elementary step Si3H8* + Cl* → SiH3SiH2SiH2* + HCl* on C49-phase TiSi2(021) with Si termination (axis order a < c < b); rev-vdW-DF2 (remark: this method missed its lab check; an adsorbate has partly split); activation barrier from the separately adsorbed reactants: 2.14 eV
trigonal yttrium oxyfluoride, La replacing Y; HSE06 (remark: the carriers may be the host's own; less sure for a partly filled d or f shell; a charge may not be stable; the host's gap may be too narrow); transition level above valence band (0/-1): 6.15 eV; transition level below conduction band (0/-1): 0.48 eV
Ir2 cluster adsorbed on Si(111) with 1 ML H (H to top Si atom ratio of 1:1), lowest form found, including any reaction with the surface; rev-vdW-DF2 (remark: the same calculation in r2SCAN+rVV10 missed its lab check; it reacts with the surface, and a lower structure may well be missing); binding energy per atom against isolated adatoms (positive if bound): 0.65 eV; energy per atom relative to the bulk metal: 1.71 eV; binding energy per atom against free atoms (positive if bound): 6.00 eV
intermediate formed when CuCl undergoes gas-phase ligand exchange with Al(CH3)3 to yield Cu(CH3) and Al(CH3)2Cl, singlet, with both the old and the new bonds; PBE0-D3(BJ)//ωB97X-D3(BJ) (remark: not checked against measurements); enthalpy at 298 K relative to the separated reactants: -155.3 kJ/mol
gas-phase dissociative ionization e⁻ + Ru(CO)3(NCMe) → Ru(CO)3 + MeCN⁺ + 2 e⁻, NCMe: acetonitrile; B2GP-PLYP-D3(BJ)//ωB97X-D3(BJ) (remark: not checked against measurements); thermochemical threshold energy at 0 K: 13.64 eV
clean GaP(110), reaction Al(CH3)3(g) → Al(CH3)2* + CH3* (dissociative adsorption; Al(CH3)2 goes to the P atom and CH3 to the Ga atom) at two bonded surface atoms (bare Ga and bare P), 1.25 nm² cell; r2SCAN+rVV10 (remark: not checked against measurements); adsorption energy before reaction (negative if bound): -1.33 eV; reaction energy (from the separated reactants to the product): -1.51 eV
ruthenium (Ru) [P63/mmc], silicon as a solute on the (0001) face, unreconstructed, with the A step (close-packed, with a square microfacet), on the vicinal (01-19) surface with terraces 10.5 Å wide on average, between A and B steps in turn, one Si per 8.1 Å of step, with Si as an adatom on the terrace, in an fcc hollow; PBEsol; height above the unrelaxed terrace: 1.76 Å; shortest Si-Ru distance: 2.37 Å
single gas-phase pair of neutral K and Te atoms, lowest electronic state found, spin-unrestricted; scalar-relativistic MP2 (remark: unlike r2SCAN's); net number of unpaired spins (0.25 Å apart): 3; net number of unpaired spins (0.4 Å apart): 3
AlFI/Al3Ti(110) (Al-terminated); r2SCAN+rVV10//rev-vdW-DF2 (remark: the same calculation in rev-vdW-DF2 missed its lab check); formation energy (against Al(s), HF(g), HI(g) and H2(g)): -3.86 eV
pristine TiN(100), reaction MoO2Cl2 → MoO2Cl* + Cl* at a full inhibitor layer of thiophene (bound by thiophene → C4H3S* + ½ H2; 3.9 per nm²), 1.78 nm² cell; rev-vdW-DF2//r2SCAN+rVV10 (remark: not checked against measurements; its electronic state is in doubt; other bonds change too); reaction energy (from the separated reactants to the adsorbed products): -1.61 eV
polar orthorhombic (Pca21) ZrO2 with Lu on 12.5% of the cation sites and compensating vacancies on 3.12% of the O sites, stress-free, one quasi-random Zr28Lu4O62 cell, uniform polarization reversal through the tetragonal structure; r2SCAN+rVV10 (remark: not checked against measurements); energy of the reversed state relative to the start, with the dopants left in place: 0.9 meV per formula unit; spontaneous polarization (half the charge switched along c): 36.9 μC/cm²
alpha-cristobalite SiO2 (101) surface carrying 4.9 × 10¹⁴ single silanols/cm², band of the bend of OH bonded to Si (one mode per cell) at the reacting site after the step O-HfCl3* + H2S → O-HfCl2(SH)* + HCl (earlier: HfCl4 binds at O-H and loses Cl as HCl), 1.6 nm² cell; r2SCAN+rVV10 (remark: not checked against measurements; the product may have lower forms); infrared intensity (per cell, field normal to the surface): 9.3 km/mol
bare NiSi (010) substrate (Pnma axes, b < a, c), As atom (bonded to 3 H, and to Ni of the surface) of intact adsorbed AsH3, coverage 0.89 per nm²; r2SCAN+rVV10 (remark: the thin slab distorts; the surface is metastable, as it has a lower form; at best metastable, as a reacted form is lower); bond length As-H: 1.51 Å; bond length As-Ni (to the surface): 2.33 Å; height above the adsorbate-free surface's top heavy atom: 2.4 Å
O interstitial in amorphous Ga-Zn-O (Ga:Zn = 5:1), at a site where it rests at charge 0 as a peroxide ion, with O bonded to Zn at 2.05 Å, Ga at 2.11 Å, Ga at 2.34 Å, and O bonded to Ga at 1.83 Å, Fermi level at the conduction band minimum, against ½O2; HISS (remark: a learned potential made the glass; not checked against measurements, and a related check on crystals missed; a single hole may be bound too weakly; one site in one model); formation energy (charge -1): -0.45 eV
isolated slab with 8 metal-atom layers built from bulk P42/nmc HfO2 in the (112) orientation, indexed on a 3.6 × 3.6 × 5.2 Å cell, with 3 H2O taken up on each face per 36 Å² cell; r2SCAN+rVV10 (remark: not checked against measurements; it may have no barrier to the lower form; only metastable); change from the bulk in the spacing between cation layers 1 and 2 (counted from the surface, mean of both faces): -7.8 %; change from the bulk in the spacing between cation layers 2 and 3 (counted from the surface, mean of both faces): 7.9 %; change from the bulk in the spacing between cation layers 3 and 4 (counted from the surface, mean of both faces): -1.7 %; change from the bulk in the spacing between cation layers 4 and 5 (counted from the surface, mean of both faces): 3.2 %
gaseous Ni(MeCp)2, name: bis(methylcyclopentadienyl)nickel; PBE0-D3(BJ)//ωB97X-D3(BJ) (remark: not checked against measurements); adiabatic electron affinity: 0.51 eV
Mo(NH)F2(a) + H(a) → Mo(NH)F(a) + HF(a) step on a β-Mo2N(001) slab with both Mo and N in the terminating layer; r2SCAN+rVV10//rev-vdW-DF2 (remark: the same calculation in rev-vdW-DF2 missed its lab check); activation barrier from the separately adsorbed reactants: 1.65 eV
bare W(110), reaction Mo(PhEt)2 → C16H19Mo* + H* (by C-H scission; Mo(PhEt)2 = bis(ethylbenzene)molybdenum) at a full inhibitor layer of aniline (bound by aniline → C6H6N* + ½ H2; 2.0 per nm²), 1.48 nm² cell; optB88-vdW//r2SCAN+rVV10 (remark: not checked against measurements); activation barrier (from the adsorbed state): 0.55 eV
the reaction CCNH2* → CNH2* + C* on Co(0001); RPBE//rev-vdW-DF2 (remark: not checked against measurements); reaction energy (each species adsorbed separately): 0.30 eV
sixth intermediate in the aqueous cleavage of the Si-N bond of Si(NH2)3-N(SiH3)2 (a cluster model of silicon nitride) by water (helped by NH4⁺), 3 further explicit waters, etchant at 1 mol/L, associative path; at this point: adduct; ωB97M-V/SMD//B3LYP-D4; Si-N Wiberg bond order (bond to the leaving group): 0.39; intrinsic atomic orbital charge on the central Si: 1.72 e; intrinsic atomic orbital charge on the leaving N: -1.08 e
CH3C(CH)CH2* → CH2C(CH)CH2* + H* on Al/Ir-terminated IrAl(110); optB88-vdW//rev-vdW-DF2 (remark: not checked against measurements); reaction energy (each species adsorbed separately): 0.39 eV
aluminum nitride (AlN) [P63mc], IDB* configuration of the (10-10) inversion domain boundary, under 2% compressive biaxial strain in the plane; HSE06 on r2SCAN geometries (remark: not checked against measurements); fault energy: 307 mJ/m²
non-crystalline SiO2 layer over a non-crystalline InGaZnO4 underlayer, O atom (bonded to 1 Si at 1.58 Å and 1 In at 1.98 Å with an angle of 153°; 2.7 Å from the defect's centre; 1.2 Å into the amorphous SiO2 from the interface) at an O vacancy (charge 0; 1.3 Å into the amorphous InGaZnO4 from the interface) in a stack; r2SCAN ΔSCF on HSE06 geometries (remark: atoms' shifts narrowly missed their lab check; one small model of the interface; includes a wider rearrangement of the stack; includes this model's interface dipole); core-level O 1s binding-energy shift (relative to the mean line inside the amorphous InGaZnO4 without the defect): 0.07 eV
amorphous Al2O3 with 7.2 OH per nm², reaction O-H* + MoOF4 → O-MoOF3* + HF at a full inhibitor layer of (dimethylamino)trimethylsilane (bound by SiMe3(NMe2) + H* → SiC3H9* + C2H7N; 2.7 per nm²), 1.11 nm² cell; r2SCAN+rVV10 (remark: not checked against measurements; one patch of a glass that a learned potential made; the slab has a lower form); transition-state energy (relative to the separated reactants): 0.29 eV; activation barrier (from the adsorbed state): 1.10 eV; shift of the transition-state energy by the inhibitor (inhibited less uninhibited surface, each at its best site): 1.62 eV; reaction energy (from the separated reactants to the adsorbed products): -0.19 eV; reaction energy (from the separated reactants to the separated products): 0.18 eV
amorphous MoO3 with 4.1 × 10¹⁴ OH/cm² (model of Mo native oxide), reaction [C2H3O2]* + Hf(NMe2)4 → NMe2* + [C2H3O2]Hf(NMe2)3* (Hf(NMe2)4 = tetrakis(dimethylamido)hafnium) at a full inhibitor layer of acetic acid (bound by AcOH + OH* → C2H3O2* + H2O; 4.1 per nm²), 1.46 nm² cell; r2SCAN+rVV10 (remark: not checked against measurements; a structure isn't fully relaxed; one patch of a glass that a learned potential made; the reference layer relaxed to a lower form); reaction energy (from the separated reactants to the adsorbed products): -1.36 eV
LaF3 (0001) surface, reaction La(OCH3)3* → La vacancy + La(OCH3)3(g) at a top La atom (originally bonded to 9 F), 1.33 nm² cell; rev-vdW-DF2//r2SCAN+rVV10 (remark: not checked against measurements); desorption energy of the etch product: 5.63 eV
InGaZnO4 (amorphous, quench rate = 270 K/ps), Zn atom (bonded to 4 O at 1.93 to 2.01 Å), defect-free, quenched sample 8; r²SCAN (remark: such values missed their lab check; a learned potential made the glass); quadrupole coupling C_Q of ⁶⁷Zn: 23.2 MHz; field-gradient asymmetry η: 0.55
gas-phase reaction Si(NEtMe)4 → SiH(NEtMe)3 + MeN=CHMe; PBE0-D3(BJ) (remark: not checked against measurements); activation enthalpy at 298 K (one step): 309.4 kJ/mol; activation entropy at 298 K and 1 bar (one step): -9 J/(mol K)
RuCl(CO)3(a) → Ru(CO)3(a) + Cl(a) on the (110) face of CsCl-prototype RuSi terminated by both Ru and Si; RPBE//rev-vdW-DF2; activation barrier from the adsorbed reactant: 0.37 eV
N on O's site in amorphous Ga-Zn oxide (Ga:Zn = 1:2), at an O site originally bonded to Ga at 1.89 Å, Zn at 1.96 Å, Zn at 2.01 Å, Zn at 2.02 Å; HSE06 (remark: a learned potential made the glass; not checked against measurements, and a related check on crystals missed; a single hole may be bound too weakly; one site in one model); effective correlation energy U: -0.22 eV
purple plague (AuAl2) [Fm-3m], N interstitial migration; r2SCAN+rVV10 + harmonic transition-state theory on rescaled r2SCAN geometries and vibrations (remark: not checked against measurements); log10 of the diffusivity in m²/s (100 °C): -12.1; log10 of the diffusivity in m²/s (400 °C): -9.8; log10 of the diffusivity in m²/s (800 °C): -8.7; activation energy of diffusion (Arrhenius slope at 400 °C): 0.37 eV; log10 of the diffusion prefactor D0 in m²/s (400 °C): -7.0
c-indium oxide, N replacing O, charge 0, spin 1/2, about C1 symmetry, nucleus: In with 5 O at 2.10 to 2.21 Å and 1 N at 2.48 Å, 2.48 Å from the atom with the most spin; PBEsol on HSE06 geometries; quadrupole coupling eQVzz/h of ¹¹⁵In: -104 MHz; net spin on the atom (in its Voronoi cell): 0.018 electrons